Relaxed structures from a DFT study of a Si vacancy near the interface of Al2O3 on 4H-SiC(0001)

They can include metastable forms and reference structures, such as a clean host or a free molecule. Learned potentials proposed many of the starting structures, and made any amorphous part.

A periodic cell (Al100C150H8O162Si149, charge +2), relaxed in HSE06:
569
Lattice="10.6706 11.0892 0 -11.5242 11.0892 0 0.2194 0.2714 24.2736" pbc="T T T"
C -3.356 11.881 0.13
C 7.739 11.882 0.13
C -0.78 3.08 0.226
C -3.792 3.744 0.216
C -4.624 6.653 0.229
C 0.431 8.207 0.214
C -5.523 9.622 0.187
C 5.576 9.624 0.196
C -1.208 14.167 0.232
C -4.22 14.832 0.224
C -7.25 15.523 0.185
C 3.845 15.524 0.183
C -5.049 17.742 0.236
C -0.007 19.292 0.216
C 0.043 0.085 0.296
C -7.682 7.513 0.284
C 3.423 7.517 0.299
C -2.428 8.909 0.257
C -8.522 10.475 0.276
C 2.582 10.478 0.288
C -0.376 11.174 0.297
C -6.359 12.601 0.325
C 4.739 12.604 0.33
C -2.86 19.996 0.263
C 2.207 2.332 0.372
C 1.284 5.234 0.372
C -1.644 5.978 0.431
C 1.781 13.421 0.382
C 0.852 16.321 0.372
C -2.075 17.063 0.44
Si -2.498 2.52 0.787
Si -6.37 6.19 0.769
Si 4.73 6.185 0.773
Si -4.213 8.398 0.793
Si 6.883 8.397 0.8
Si -5.048 11.348 0.808
Si 6.049 11.351 0.805
Si -2.927 13.605 0.798
Si -5.925 14.353 0.85
Si 5.172 14.36 0.843
Si 0.451 1.836 0.88
Si -3.374 5.449 0.901
Si 1.695 7.015 0.876
Si -7.189 9.206 0.907
Si 3.913 9.211 0.918
Si -10.235 9.893 0.886
Si 0.869 9.894 0.894
Si -2.104 10.677 0.86
Si 8.987 10.675 0.862
Si 0.024 12.925 0.888
Si -3.803 16.535 0.914
Si 1.262 18.1 0.871
Si 2.627 4.05 1.002
Si -1.19 7.699 0.99
Si -8.044 12.155 0.987
Si 3.057 12.158 0.998
Si 2.199 15.143 1.004
Si -1.625 18.783 0.998
Si -0.397 4.74 1.054
Si -0.828 15.825 1.061
C -2.501 2.525 2.725
C -6.373 6.227 2.709
C 4.728 6.218 2.714
C -4.198 8.437 2.716
C 6.893 8.44 2.73
C -5.061 11.381 2.731
C 6.037 11.39 2.738
C -2.93 13.608 2.733
C 0.483 1.799 2.778
C -3.371 5.474 2.789
C 1.749 6.971 2.79
C -1.218 7.707 2.848
C -7.218 9.203 2.783
C 3.892 9.209 2.8
C -10.195 9.92 2.781
C 0.918 9.92 2.793
C -2.076 10.665 2.762
C 9.008 10.664 2.77
C -8.06 12.142 2.832
C 3.047 12.143 2.849
C 0.061 12.889 2.786
C -5.929 14.352 2.757
C 5.169 14.363 2.754
C -3.802 16.562 2.806
C 1.309 18.053 2.782
C 2.61 4.019 2.85
C -0.382 4.743 2.886
C 2.183 15.113 2.854
C -0.815 15.827 2.895
C -1.661 18.791 2.86
Si 6.463 13.129 3.343
Si -1.234 1.303 3.386
Si -2.104 4.242 3.422
Si -5.086 5.006 3.38
Si 3.039 5.751 3.415
Si -2.941 7.207 3.404
Si -5.919 7.949 3.357
Si 5.177 7.937 3.356
Si -8.92 8.688 3.412
Si 2.195 8.692 3.43
Si -0.797 9.44 3.423
Si -3.784 10.159 3.378
Si 7.302 10.162 3.377
Si -6.759 10.906 3.415
Si 4.349 10.911 3.421
Si -9.776 11.641 3.416
Si 1.324 11.644 3.423
Si -1.659 12.389 3.397
Si -4.637 13.11 3.367
Si -7.618 13.871 3.434
Si 3.479 13.883 3.433
Si -2.536 15.32 3.437
Si -5.515 16.076 3.389
Si 2.61 16.85 3.416
Si -3.383 18.297 3.426
Si -1.233 20.525 3.418
Si 0.904 3.507 3.457
Si 0.058 6.48 3.462
Si 0.476 14.598 3.464
Si -0.379 17.565 3.468
C -1.238 1.3 5.29
C 0.905 3.503 5.334
C -2.089 4.259 5.309
C -5.081 5.012 5.28
C 3.037 5.73 5.309
C 0.063 6.476 5.339
C -2.937 7.216 5.298
C 5.167 7.925 5.265
C -5.925 7.951 5.27
C 2.225 8.692 5.345
C -0.783 9.439 5.314
C -3.783 10.16 5.281
C 7.287 10.17 5.32
C -6.774 10.902 5.303
C -9.774 11.638 5.307
C 1.339 11.642 5.313
C -1.652 12.39 5.3
C -4.643 13.111 5.277
C 6.459 13.152 5.268
C -7.628 13.857 5.319
C 3.474 13.869 5.319
C 0.48 14.598 5.341
C -2.527 15.336 5.326
C -5.511 16.072 5.29
C 2.607 16.833 5.313
C -0.39 17.564 5.347
C -3.405 18.32 5.34
C 1.751 19.773 5.308
C -1.24 20.525 5.307
C 4.348 10.909 5.351
Si 0.475 1.778 5.929
Si -2.505 2.545 5.902
Si 2.614 3.998 5.934
Si -0.375 4.746 5.938
Si -3.37 5.499 5.914
Si -6.356 6.24 5.92
Si 4.741 6.202 5.914
Si 1.771 6.96 5.943
Si -1.228 7.713 5.927
Si -4.221 8.443 5.915
Si 6.813 8.451 5.948
Si -7.206 9.177 5.921
Si 0.927 9.915 5.941
Si -2.079 10.662 5.92
Si 9.009 10.663 5.902
Si -5.065 11.386 5.913
Si 6.05 11.453 5.856
Si -8.06 12.128 5.924
Si 3.039 12.141 5.915
Si 0.054 12.87 5.938
Si -2.948 13.607 5.928
Si -5.915 14.343 5.918
Si 5.179 14.39 5.895
Si 2.185 15.105 5.936
Si -0.814 15.83 5.949
Si -3.811 16.572 5.925
Si 1.322 18.054 5.948
Si -1.682 18.803 5.936
Si 0.472 21.002 5.928
Si 3.953 9.159 5.954
C 0.463 1.767 7.814
C 2.608 3.986 7.821
C -0.38 4.738 7.821
C -3.36 5.503 7.796
C 4.737 6.186 7.806
C 1.772 6.952 7.825
C -1.221 7.713 7.804
C -4.225 8.44 7.804
C -7.218 9.173 7.817
C 0.976 9.894 7.826
C -2.068 10.657 7.806
C 8.945 10.655 7.78
C -5.072 11.378 7.799
C -8.067 12.124 7.807
C 3.086 12.108 7.793
C 0.075 12.857 7.823
C -2.947 13.607 7.817
C 8.136 13.633 7.787
C -5.912 14.342 7.808
C 5.199 14.386 7.78
C 2.192 15.087 7.824
C -0.815 15.826 7.831
C -3.803 16.585 7.807
C 4.315 17.32 7.812
C 1.309 18.04 7.833
C -1.726 18.812 7.812
C 0.455 20.99 7.812
C 6.66 8.539 7.894
C 4.115 9.165 7.907
Si -0.811 3.004 8.433
Si -3.778 3.809 8.444
Si -1.655 5.996 8.439
Si -2.517 8.933 8.438
Si -0.345 11.122 8.442
Si -3.376 11.872 8.442
Si 7.724 11.929 8.384
Si -6.348 12.613 8.424
Si 4.739 12.708 8.389
Si -9.341 13.349 8.447
Si -1.235 14.086 8.441
Si -7.205 15.546 8.442
Si 3.892 15.601 8.439
Si -0.822 22.22 8.432
Si 1.333 5.211 8.46
Si -4.641 6.719 8.452
Si 3.471 7.378 8.476
Si 0.485 8.175 8.455
Si 8.497 8.947 8.461
Si -5.505 9.66 8.458
Si -8.501 10.407 8.452
Si 2.684 10.393 8.484
Si 1.78 13.363 8.454
Si -4.216 14.855 8.464
Si 0.894 16.311 8.467
Si -2.099 17.076 8.451
Si -5.11 17.742 8.476
Si 3.023 18.543 8.457
Si 0.012 19.269 8.456
C 5.474 9.182 8.579
C 5.543 9.502 10.052
C 4.762 12.612 10.228
C -0.852 2.966 10.309
C -1.645 5.996 10.307
C -4.635 6.698 10.335
C 3.433 7.389 10.342
C 0.48 8.148 10.342
C -2.528 8.931 10.313
C 8.559 8.926 10.312
C -0.362 11.104 10.321
C 7.649 11.841 10.251
C -3.406 11.861 10.335
C -6.354 12.626 10.293
C -1.248 14.062 10.317
C -7.203 15.553 10.335
C 3.906 15.56 10.327
C -2.077 17.082 10.318
C -5.076 17.751 10.33
C 0.041 19.243 10.345
C -0.819 22.194 10.305
C 1.316 5.18 10.357
C -5.519 9.647 10.362
C -8.502 10.414 10.353
C 2.611 10.409 10.363
C -9.342 13.352 10.355
C 1.787 13.353 10.355
C -4.202 14.871 10.376
C 6.893 14.887 10.35
C 0.898 16.282 10.372
C 3.022 18.523 10.351
Si 5.944 11.285 10.811
Si 0.457 1.747 10.897
Si -0.423 4.712 10.929
Si 6.876 8.378 10.941
Si 3.844 9.113 10.902
Si -2.101 10.647 10.907
Si 8.978 10.643 10.883
Si 0.054 12.838 10.901
Si -2.965 13.577 10.903
Si 8.095 13.577 10.881
Si -5.903 14.334 10.924
Si 5.21 14.344 10.901
Si 2.203 15.082 10.95
Si -0.845 15.802 10.945
Si 4.335 17.302 10.941
Si 0.468 20.961 10.949
Si 2.615 3.981 10.95
Si -3.311 5.546 11.03
Si 4.75 6.184 10.959
Si 1.726 6.89 10.971
Si -1.249 7.717 10.96
Si -4.228 8.417 10.993
Si -7.228 9.159 10.956
Si 0.899 9.861 10.959
Si -5.125 11.372 10.979
Si -8.042 12.142 10.958
Si 3.071 12.133 10.952
Si -3.745 16.614 11.038
Si 1.319 18.002 10.97
Si -1.674 18.8 10.964
H 0.471 1.699 12.37
H 4.729 6.175 12.445
O 5.689 11.134 12.394
H 0.095 12.799 12.374
H 4.307 17.265 12.43
O -0.512 4.665 12.511
O 6.859 8.312 12.536
O 3.788 9.166 12.539
O -2.019 10.723 12.537
O 9.027 10.761 12.505
O 7.962 13.483 12.528
O -0.986 15.741 12.523
O 2.777 4.001 12.626
O 1.81 6.843 12.626
O -1.358 7.892 12.61
O -4.193 8.276 12.588
O -7.349 9.256 12.604
O 0.891 9.648 12.594
O -5.35 11.429 12.607
O -7.893 12.24 12.63
O 3.261 12.217 12.616
O -3.076 13.514 12.563
O 5.199 14.241 12.564
O -5.91 14.268 12.592
O 2.367 15.091 12.625
O -3.581 16.846 12.649
O 1.398 17.962 12.628
O -1.81 19.003 12.606
O 0.444 20.773 12.589
O -3.088 5.704 12.656
Al 4.253 10.708 13.404
Al -6.856 10.825 13.48
Al -3.465 18.535 13.532
Al -2.992 7.435 13.56
Al -7.501 13.978 13.556
Al 3.605 13.983 13.556
Al -1.711 4.167 13.679
Al 1.957 8.424 13.691
Al -0.935 9.417 13.695
Al 9.101 12.152 13.718
Al -2.139 15.133 13.692
Al 1.576 19.58 13.675
Al -1.392 20.528 13.69
Al -1.952 12.105 13.755
Al -4.614 13.432 13.75
Al 6.498 13.54 13.797
Al 2.541 5.381 13.946
Al 2.133 16.504 13.939
O -0.805 2.634 14.121
O -1.167 13.667 14.135
O -0.595 11.097 14.392
O 10.436 11.124 14.385
O 2.718 10.078 14.538
O -3.328 3.823 14.58
O -2.408 8.91 14.614
O -8.39 10.132 14.59
O -3.56 12.102 14.601
O 7.482 12.129 14.559
O -6.385 13.024 14.632
O 4.766 13.084 14.63
O -3.773 14.849 14.573
O -2.879 20.013 14.591
O 3.927 4.369 14.729
O 2.854 7.047 14.722
O 3.518 15.48 14.721
O 2.441 18.169 14.721
O 0.452 8.725 14.777
O 0.029 19.886 14.768
Al -10.042 11.026 14.863
Al 1.112 11.036 14.861
O -9.537 12.74 14.859
O 1.635 12.75 14.852
O 1.25 4.527 14.961
O 0.849 15.622 14.952
Al 0.676 2.779 15.052
O -1.317 5.268 15.061
O -5.955 10.463 15.137
O 5.143 10.456 15.074
Al 0.306 13.869 15.061
O -1.745 16.27 15.061
O -3.478 6.83 15.237
O -3.887 17.903 15.221
Al -3.138 5.165 15.748
Al -3.562 16.219 15.714
Al -4.417 11.175 15.78
Al 6.667 11.177 15.751
Al 0.152 5.484 15.998
Al 3.823 9.605 16.031
Al -0.277 16.561 15.979
Al -7.289 9.615 16.063
Al -2.949 8.388 16.225
Al -6.78 12.458 16.248
Al 4.316 12.479 16.222
Al -3.384 19.471 16.21
Al -7.08 15.467 16.416
Al 4.018 15.483 16.414
Al 2.845 7.153 16.483
Al 2.402 18.252 16.481
O -0.162 2.386 16.632
O 0.986 6.88 16.646
Al 0.375 8.606 16.613
O -10.532 10.676 16.616
O 0.598 10.674 16.604
O -0.538 13.469 16.637
O 0.535 17.98 16.602
Al -0.062 19.709 16.6
O -5.291 15.451 16.745
O -6.583 8.007 16.826
O 4.532 8.005 16.804
O -8.805 8.883 16.837
O 2.311 8.879 16.816
O 5.809 15.458 16.75
O -3.733 10.012 16.899
O 7.348 10.015 16.877
O -5.121 12.467 16.89
O 5.972 12.464 16.879
O -7.635 11.118 17.02
O 3.473 11.118 16.967
O -7.478 13.852 17.133
O 3.624 13.862 17.129
O -1.828 19.555 17.136
O -1.393 8.454 17.154
O -2.202 5.078 17.326
O 3.26 5.526 17.261
O -2.64 16.149 17.317
O 2.82 16.62 17.257
Al 0.223 0.946 17.568
O 0.351 4.692 17.643
Al -0.174 12.025 17.573
O -0.074 15.788 17.634
O -3.811 7.447 17.712
Al -4.664 14.031 17.694
Al 6.417 14.027 17.699
Al -1.476 14.649 17.749
O -4.234 18.534 17.699
Al -1.061 3.568 17.762
Al -9.188 10.441 17.849
Al 1.94 10.433 17.833
O -2.981 13.704 18.081
O 8.099 13.721 18.095
Al -5.476 7.783 18.201
Al 5.63 7.783 18.191
Al 1.884 5.165 18.414
Al -2.453 6.493 18.368
O -9.687 12.181 18.378
O 1.441 12.167 18.375
Al 1.456 16.25 18.418
Al -2.89 17.561 18.356
O -1.422 11.212 18.546
O 9.642 11.223 18.538
O 0.586 9.066 18.615
Al -8.252 13.194 18.577
Al 2.857 13.2 18.579
O 0.143 20.153 18.621
Al -3.98 10.31 18.685
Al 7.126 10.317 18.669
O -5.557 9.48 18.891
O 5.551 9.478 18.884
Al -1.197 9.087 18.979
Al -1.637 20.157 18.968
O -0.464 2.609 19.238
O 2.376 3.549 19.205
O -0.878 13.692 19.23
O 1.95 14.636 19.205
O -8.404 9.982 19.337
O 2.728 9.959 19.31
O -1.278 7.253 19.429
Al -2.366 12.537 19.398
Al 8.718 12.547 19.403
O -5.354 14.548 19.357
O 5.732 14.552 19.36
O -1.715 18.331 19.414
O -5.742 6.46 19.513
O 5.36 6.463 19.509
O -4.148 11.901 19.547
O 6.938 11.902 19.546
O -6.927 12.273 19.483
O 4.176 12.271 19.476
O -2.907 9.31 19.616
O 8.186 9.309 19.61
O 1.701 6.431 19.68
Al -6.799 10.463 19.675
Al 4.318 10.462 19.677
O 1.266 17.516 19.681
O -2.965 5.524 19.77
Al 1.782 8.424 19.84
O -3.394 16.603 19.767
Al 1.344 19.512 19.841
Al -4.622 5.121 19.946
Al -5.05 16.205 19.946
Al 1.01 2.837 20.122
Al 0.586 13.926 20.127
Al -5.606 13.139 20.454
Al 5.49 13.14 20.456
O -7.736 8.121 20.625
O 3.357 8.114 20.649
Al -1.666 6.303 20.93
Al -2.099 17.386 20.923
O -0.893 9.698 20.97
O -1.326 20.784 20.976
Al -6.676 6.888 21.056
Al 4.43 6.884 21.051
O -10.011 12.458 21.058
O 1.094 12.456 21.056
O 0.682 4.182 21.199
O -1.904 12.243 21.206
O 9.184 12.242 21.204
O 0.251 15.267 21.203
Al 1.512 5.815 21.426
Al -2.586 9.193 21.414
Al 8.505 9.19 21.411
O -6.599 10.321 21.441
O 4.501 10.32 21.442
Al 1.076 16.902 21.428
O 1.365 9.128 21.521
Al -0.366 11.349 21.506
Al 10.723 11.35 21.503
O 0.933 20.191 21.527
O 3.427 5.471 21.611
O -7.101 13.644 21.613
O 3.992 13.64 21.613
O 2.993 16.559 21.61
O -0.065 6.856 21.735
O -2.818 7.406 21.722
O -0.505 17.936 21.733
O -3.249 18.491 21.714
O -4.652 5.148 21.784
O -4.319 13.43 21.794
O 6.777 13.431 21.793
O -5.081 16.236 21.785
O -5.379 7.874 21.859
O 5.719 7.87 21.864
O -1.848 4.705 22.022
O -3.839 10.36 21.975
O 7.254 10.358 21.977
O -2.281 15.79 22.024
Al -8.079 9.328 22.05
Al 3.022 9.33 22.059
Al -8.536 12.533 22.134
Al 2.559 12.53 22.142
Al -3.268 12.032 22.382
Al 7.826 12.03 22.381
Al -3.438 3.963 22.518
Al -0.009 8.541 22.525
Al -5.356 9.594 22.492
Al 5.738 9.589 22.498
Al -3.868 15.048 22.524
Al -0.448 19.622 22.527
Al -4.217 6.788 22.571
Al -7.578 15.154 22.623
Al 3.515 15.154 22.622
Al -4.641 17.873 22.575
Al -0.255 4.225 22.74
Al -0.689 15.311 22.744
O -1.741 9.153 23.136
O -8.344 10.965 23.053
O 2.77 10.967 23.066
O -2.181 20.229 23.141
O 2.614 2.816 23.194
O 1.227 5.271 23.233
O -7.574 8.063 23.15
O 3.539 8.083 23.17
O -11.159 11.429 23.158
O -0.031 11.434 23.159
O 2.192 13.901 23.203
O 0.794 16.356 23.234
H -6.165 12.868 23.504
H 4.927 12.868 23.51
H -1.371 6.299 23.617
H -1.804 17.382 23.625
